monoclinic Sc3Au2Ga4 (space group C2/m, monoclinic)
functional: HSE06
near-Fermi-level density of states (DOS, window half-width ≈ 0.4 eV): 0.363 states/eV per atom

cubic Ta2CrRu (space group Fm-3m, cubic), point defect Au(Ru), site fraction 1/8
functional: PBEsol
near-Fermi-level density of states (DOS, window half-width ≈ 0.4 eV): 0.511 states/eV per atom

tetragonal Zr4AuGa (space group P4/mcc, tetragonal)
functional: r2SCAN
near-Fermi-level density of states (DOS, window half-width ≈ 0.4 eV): 1.095 states/eV per atom

orthorhombic Mn2Al (space group Fmmm, orthorhombic)
functional: rSCAN
near-Fermi-level density of states (DOS, window half-width ≈ 0.4 eV): 0.777 states/eV per atom

hexagonal Mg2Al3B10 (space group P6/mmm, hexagonal), point defect Ag(Mg), doped with 12.5% silver
functional: r2SCAN+D4
remark: doubtful: differences from other cells or methods may come from unequal k-meshes, smearings or other settings
near-Fermi-level density of states (DOS, window half-width ≈ 0.4 eV): 0.106 states/eV per atom

Ti4Nb4Mo7Pb (space group Cmmm), middle pair
functional: PBEsol
near-Fermi-level density of states (DOS, window half-width ≈ 0.4 eV): 0.938 states/eV per atom

CuAl2-type Ta2Ni
functional: BLYP
near-Fermi-level density of states (DOS, window half-width ≈ 0.4 eV): 0.973 states/eV per atom

orthorhombic WMo2Ru5 (space group Fmm2, orthorhombic), neutral point defect Mo(W), 32 atoms per supercell
functional: r2SCAN+SOC
near-Fermi-level density of states (DOS, window half-width ≈ 0.4 eV): 0.809 states/eV per atom

tetragonal ZrAuGa2 (space group P4/mmm, tetragonal)
functional: HSE06
near-Fermi-level density of states (DOS, window half-width ≈ 0.4 eV): 0.316 states/eV per atom

rhombohedral Ba3CaNi (space group R-3m, rhombohedral)
functional: LDA
near-Fermi-level density of states (DOS, window half-width ≈ 0.4 eV): 0.902 states/eV per atom

orthorhombic Ca3Cu2O5 (space group Immm, orthorhombic), neutral point defect O(i), 50 atoms per supercell
functional: AM05
near-Fermi-level density of states (DOS, window half-width ≈ 0.4 eV): 0.209 states/eV per atom

rhombohedral Ta3Nb4C7 (space group R-3m, rhombohedral), point defect Ti(Ta) (site 2 of 2), doped with 16.7% titanium
functional: r2SCAN
near-Fermi-level density of states (DOS, window half-width ≈ 0.4 eV): 0.327 states/eV per atom

TiTaNb6 (space group Amm2), neutral Ta vacancy, 32-atom cell
functional: r2SCAN+SOC
near-Fermi-level density of states (DOS, window half-width ≈ 0.4 eV): 1.268 states/eV per atom

rhombohedral Y2Rh3Si (space group R-3m, rhombohedral), neutral point defect Y(Rh), 24 atoms per supercell
functional: HSE06
near-Fermi-level density of states (DOS, window half-width ≈ 0.4 eV): 0.416 states/eV per atom

tetragonal Fe4Co3Ni9 (space group P-4m2, tetragonal)
functional: r2SCAN+rVV10
near-Fermi-level density of states (DOS, window half-width ≈ 0.4 eV): 0.580 states/eV per atom
spin polarization ratio near the Fermi energy: -51.10 %
maximum local spin moment: 3.205 μ_B

tetragonal Sr2Cu3InGe4 (space group P-4m2, tetragonal)
functional: HISS
near-Fermi-level density of states (DOS, window half-width ≈ 0.4 eV): 0.247 states/eV per atom